Crystal & Symmetry & Method & Computed band-gap energy [eV] \\
\hline
orthorhombic ThCu$_{2}$As$_{2}$ & Pnma, No. 62 & hybrid DFT (HSE06) & 0.0 \\
orthorhombic ZnGaPS & Pmm2, No. 25 & hybrid DFT (HSE06) & 1.7 \\
Cs2Ni(NO3)4 & P-1 & hybrid DFT (HSE06) & 5.0 \\
triclinic Cd$_{15}$IrO$_{8}$Te$_{8}$ & P1, No. 1 & hybrid DFT (HSE06) & 0.1 \\